Calculated properties

| Compound | Symmetry | Case | Theory | Remark | Result |
|---|---|---|---|---|---|
| MoRu2 (20-1) surface | No. 12 | - | r2SCAN | - | energy of adsorption of H2O (r²SCAN meta-GGA) -0.71 eV; energy of adsorption of NH3 (r²SCAN meta-GGA) -1.06 eV; adsorption energy of H2O relative to that of NH3 at the r²SCAN level 0.345 eV |
| BaTm2O4 | No. 63 | calcium-for-thulium substitution (CaTm) | r2SCAN, against HSE06's band edges | 4f levels left out | deepest defect level measured from the nearest band edge 1.08 eV; dopant acceptor level above the VBM 1.08 eV |
| YAlTeO6 | P-31c | - | r2SCAN | - | D_calc 5.30 g cm⁻³; formation energy with respect to competing phases -14 meV/atom; cohesive energy of the solid 5.60 eV per atom |
| MnNiAl2 | No. 123 | neutral vacancy on the manganese sublattice (VMn), μ_Mn at the Mn-rich limit | r2SCAN | - | defect formation energy 1.28 eV |
| MgAl10O16 | No. 160 | - | HSE06 | - | formation enthalpy -3.11 eV per atom |
| YWN2 | No. 62 | - | r2SCAN | - | compression modulus 242 GPa |
| KCu15Al16Se24S8 | P1 | - | B3LYP | - | calculated Eg 2.63 eV |
| La5Si3O13 (10-11) surface | No. 176 | - | r2SCAN | - | surface energy 0.81 J/m² |
| Zr3Ge (310) surface | No. 86 | - | r2SCAN | - | surface energy 1.86 J/m² |
| Pd5Ga3 | No. 55 | - | r2SCAN | - | formation enthalpy -0.63 eV per atom |
| ZnAlSbTe | No. 160 | - | DD-RSH-CAM with spin-orbit coupling | - | calculated lowest direct band-to-band transition energy minus band gap in DD-RSH-CAM 0.05 eV |
| Rb3Pt4Tl4 | No. 217 | - | PBEsol | - | average volume per atom 27.2 A^3/atom |
| Sc6Cu2Al | No. 71 | - | r2SCAN+rVV10 | - | average volume per atom 20.4 A^3/atom |
| zinc-blende Ge0.5Si0.5 (110) surface | No. 216 | - | r2SCAN | - | surface energy 1.44 J/m² |
| Mn3Fe9Rh (021) surface | No. 1 | - | r2SCAN | - | surface energy 2.34 J/m² |
| NbNiSi | No. 62 | - | r2SCAN+rVV10 | - | mean energy for a set of vacant lattice sites 2.19 eV |
| Na3Zn2SbO6 | C2/m | (010) surface | r2SCAN | - | surface energy 0.91 J/m² |
| LaHo2Si4 (112) surface | No. 71 | - | r2SCAN | - | E_vac − EF 3.71 eV |
| TaPtTe5 (010) surface | No. 63 | - | r2SCAN+rVV10 | - | surface energy 0.18 J/m² |
| Mg2AsN3 | Cmc21 | - | HSE06 with spin-orbit coupling where it matters, over all directions | - | electron band mass 0.30 m_e |
| ordered BeSiAs0.5P1.5 | No. 5 | - | DD-r2SCANH with spin-orbit coupling | - | lowest direct band-to-band transition energy minus band gap in DD-r2SCANH 0.12 eV |
| Ba2GeP2 | No. 14 | - | r2SCAN | - | rigidity modulus 24 GPa; Young's modulus 61 GPa |
| ErInF6 (100) surface | No. 225 | - | r2SCAN+rVV10 | 4f levels left out | EA (semi-local DFT) 4.45 eV; ionisation energy I at the semilocal level 11.21 eV |
| Sr7Cu16TiO24 | Cm | - | r2SCAN | the magnetic order is undecided | maximum local magnetic moment 0.51 Bohr magnetons; volume magnetization μ0M 0.00 T |
| Mg3SeS2 | No. 9 | - | r2SCAN | - | net spin moment 0.00 μB/atom |
| RbSnTe3 | P-1 | - | r2SCAN+rVV10 | - | calculated minimum vertical gap between the valence and conduction bands 1.01 eV |
| zinc gallium oxide spinel | - | - | HSE06 | - | calculated minimum vertical gap between the valence and conduction bands 4.56 eV; calculated SOC-corrected band gap 4.36 eV |
| TmMoO4 | No. 15 | - | r2SCAN | - | formation enthalpy -2.97 eV per atom |
| ordered Sr0.25Ca3.75Al6O13 | No. 160 | - | r2SCAN | - | net spin moment 0.00 μB/atom |
| Cu2MgGeTe4 (001) surface | No. 121 | - | r2SCAN | - | surface energy 0.32 J/m² |
| Mg2Cd3S5 | I-4m2 | - | r2SCAN+rVV10 | - | elongation of the equilibrium crystal habit 1; flatness of the Wulff polyhedron 1.02; fractional area of the dominant set of symmetry-equivalent faces on the Wulff polyhedron 63 %; area-weighted mean surface energy from the Wulff construction 0.67 J/m²; formation energy E_f of 5 nm NPs -1.001 eV per atom; sphericity of the Wulff shape 0.91 |
| CeGa3 | No. 194 | - | r2SCAN | - | maximum local magnetic moment 0.81 Bohr magnetons; volume magnetization μ0M 0.00 T; abs((N_↑ − N_↓)/(N_↑ + N_↓)) at EF 0.00 %; energy of the lowest non-ferromagnetic order relative to the ferromagnetic state -8 meV per magnetic atom |